Calculated properties

RPBE predicts that HF adsorbed on bare Nb(110) (coverage 0.81 per nm², intact) (remark: the same calculation in r2SCAN+rVV10 missed its lab check; at best metastable, as a reacted form is lower in r2SCAN+rVV10) has an adsorption energy (negative if bound) of -0.11 eV.

RPBE-D3//r²SCAN+rVV10 gives PH3 on hydroxylated β-Ga2O3(010) with 5.8 nm⁻² terminal and 5.8 nm⁻² bridging OH (0.73 intact molecules per nm²) (remark: not checked against measurements) an adsorption energy (negative if bound) of -0.34 eV.

r²SCAN+rVV10 predicts that AlMe2Cl adsorbed on α-cristobalite SiO2(101) with 4.9 Si-H per nm² (coverage 0.61 per nm², intact) (remark: not checked against measurements; counts from the monomer, though the vapour can be largely dimers) has an adsorption energy (negative if bound) of -0.69 eV.

vdW-DF2 predicts that W(NtBu)2(NMe2)2 adsorbed on bare Cu(111) (0.67 intact molecules per nm²) (remark: the same calculation in r2SCAN+rVV10 missed its lab check) has an adsorption energy (negative if bound) of -0.71 eV.